DFT results

LDA run on orthorhombic MgCoO2 [Pmmm], under biaxial strain of +1% in the (100) plane finished: maximum first-shell Mg–neighbour separation r_max = 2.099 Å, lattice strain perpendicular to the (100) planes = -0.744 %
PBE run on tetragonal PtPdSi [I-4m2] finished: calculated band gap = 0.00 eV